Within DFT (PBE), PbHgSTe (P3m1) is found to have a lowest optical phonon at the zone centre (negative if imaginary) of 11.79 cm⁻¹.
Within DFT-LDA, In2PAs (P-4m2) (+2% biaxial strain in the (100) plane, other dimensions held) is found to have a lowest optical phonon at the zone centre (negative if imaginary) of 62.18 cm⁻¹.
Within PET-OMat-S (machine-learned potential), CoMnS$_2$ (No. 166) is found to have a lowest optical phonon at the zone centre (negative if imaginary) of 31.86 cm⁻¹.
Al$_6$NbW (No. 123) was studied in PET-OMAD-S (machine-learned potential), where its lowest optical phonon at the zone centre (negative if imaginary) equals 115.2 cm⁻¹.
Within DFT (PBE), BrClRb$_2$ (No. 123) (-1.5% biaxial strain in the (001) plane) is found to have a lowest optical phonon at the zone centre (negative if imaginary) of 43.70 cm⁻¹, a mean electronic relative permittivity of 2.740, a long-wavelength refractive index (mean over directions) of 1.655 and a birefringence (extraordinary less ordinary index) of 0.000.
Within MACE-MPA-0+D3(BJ) (machine-learned potential), Ba$_3$O$_9$SnZr$_2$ (No. 123) is found to have a lowest optical phonon at the zone centre (negative if imaginary) of 69.22 cm⁻¹.
O$_5$SiW (No. 6) was studied in PET-OMAD-S (machine-learned potential), where its lowest optical phonon at the zone centre (negative if imaginary) equals 134.4 cm⁻¹.
Within r2SCAN meta-GGA, L12 Pd3Au (Pm-3m) (+2% biaxial strain in the (110) plane) is found to have a lowest optical phonon at the zone centre (negative if imaginary) of 110.4 cm⁻¹.
Al$_4$As$_3$P (No. 8) (-2.25% biaxial strain in the (001) plane) was studied in DFT (PBEsol), where its lowest optical phonon at the zone centre (negative if imaginary) equals 64.60 cm⁻¹, its mean electronic relative permittivity equals 9.217 and its long-wavelength refractive index (mean over directions) equals 3.036.
Ag$_3$CsO$_2$ (No. 164) was studied in PET-MAD-S 1.6 (machine-learned potential), where its lowest optical phonon at the zone centre (negative if imaginary) equals 33.41 cm⁻¹.
Within MACE-MPA-0 (machine-learned potential), Pb2HfTiO6 (Imm2) is found to have a lowest optical phonon at the zone centre (negative if imaginary) of 38.48 cm⁻¹.
Within DFT (PBEsol), S$_3$SeZn$_4$ (No. 6) is found to have a lowest optical phonon at the zone centre (negative if imaginary) of 56.55 cm⁻¹, a mean electronic relative permittivity of 6.303 and a long-wavelength refractive index (mean over directions) of 2.510.
LiPd (No. 187) (+3% biaxial strain in the (10-10) plane, other dimensions held) was studied in DFT (PBEsol), where its lowest optical phonon at the zone centre (negative if imaginary) equals 162.5 cm⁻¹.
Within EAM (force field), Fe4CoPtNi2 (P4/mmm) is found to have a lowest optical phonon at the zone centre (negative if imaginary) of 106.0 cm⁻¹.
Mn3Fe3Sn2 (P-6m2) was studied in MACE-MPA-0 (machine-learned potential), where its lowest optical phonon at the zone centre (negative if imaginary) equals 83.13 cm⁻¹.
Within CHGNet 0.3.0 (machine-learned potential), L10 FeNi (+1.8% shear strain between [110] and [001]) is found to have a lowest optical phonon at the zone centre (negative if imaginary) of 130.6 cm⁻¹.
Within PET-OMAD-S (machine-learned potential), Cd$_2$S$_3$SeZn$_2$ (No. 156) is found to have a lowest optical phonon at the zone centre (negative if imaginary) of 35.59 cm⁻¹.
anti-Ruddlesden–Popper Ca4As2O (I4/mmm) (+2% uniaxial strain along [001], other dimensions held) was studied in DFT (PBEsol), where its lowest optical phonon at the zone centre (negative if imaginary) equals 48.31 cm⁻¹.
Within PET-OMat-S (machine-learned potential), h-magnesium oxide (No. 194) (-2.4% biaxial strain in the (11-20) plane) is found to have a lowest optical phonon at the zone centre (negative if imaginary) of 283.2 cm⁻¹.
Within PET-MAD-S 1.6 (machine-learned potential), Ge$_2$Si$_7$Sn (No. 160) is found to have a lowest optical phonon at the zone centre (negative if imaginary) of 49.30 cm⁻¹.
Cd$_2$MgS$_5$Zn$_2$ (No. 160) was studied in PBE+D3(BJ) (remark: doubtful), where its lowest optical phonon at the zone centre (negative if imaginary) equals 29.97 cm⁻¹.
Within PET-OMAD-S (machine-learned potential), Zr6CN5 (C2/m) is found to have a lowest optical phonon at the zone centre (negative if imaginary) of 162.1 cm⁻¹.
YVO2Se2 (P-4m2) was studied in MACE-MPA-0 (machine-learned potential) (remark: doubtful: it relaxed to a cell whose proportions differ from the given one's by over 8%), where its lowest optical phonon at the zone centre (negative if imaginary) equals -29.13 cm⁻¹.
thorium dioxide (No. 225) (+2% biaxial strain in the (001) plane, other dimensions held) was studied in PBEsol+D3(BJ)-ATM, where its lowest optical phonon at the zone centre (negative if imaginary) equals 257.3 cm⁻¹, its mean electronic relative permittivity equals 4.891, its long-wavelength refractive index (mean over directions) equals 2.211 and its birefringence (extraordinary less ordinary index) equals -0.022. As measured, unstrained ThO2 (Fm-3m) has an electronic permittivity of 4.3 (square of refractive index above lattice frequencies) and a refractive index of 2.2 (visible spectrum).
zinc-blende silicon carbide (+2.4% uniaxial strain along [001]) was studied in RPBE, where its lowest optical phonon at the zone centre (negative if imaginary) equals 754.8 cm⁻¹.
CoNiSi4 (P4/mmm) (+2% biaxial strain in the (001) plane) was studied in DFT (PBEsol), where its lowest optical phonon at the zone centre (negative if imaginary) equals 170.5 cm⁻¹.
Within r2SCAN meta-GGA, Pb$_6$Se$_5$Te (No. 187) is found to have a lowest optical phonon at the zone centre (negative if imaginary) of 19.48 cm⁻¹.
Within PET-OMat-S (machine-learned potential), Mo4AlSe8 (R3m) (remark: doubtful) is found to have a lowest optical phonon at the zone centre (negative if imaginary) of 86.81 cm⁻¹.
O$_4$SnTe (No. 62) was studied in MACE-MPA-0 (machine-learned potential), where its lowest optical phonon at the zone centre (negative if imaginary) equals -40.46 cm⁻¹.
Within SevenNet-l3i5 (machine-learned potential), lithium bismuthate (No. 148) is found to have a lowest optical phonon at the zone centre (negative if imaginary) of 82.04 cm⁻¹.
yttrium niobate (No. 115) was studied in DFT (PBEsol), where its lowest optical phonon at the zone centre (negative if imaginary) equals -191.7 cm⁻¹, its mean electronic relative permittivity equals 6.692, its long-wavelength refractive index (mean over directions) equals 2.587 and its birefringence (extraordinary less ordinary index) equals -0.392.
CdZnO2 (P3m1) (+2.25% biaxial strain in the (0001) plane) was studied in PET-OMat-S (machine-learned potential), where its lowest optical phonon at the zone centre (negative if imaginary) equals 77.89 cm⁻¹.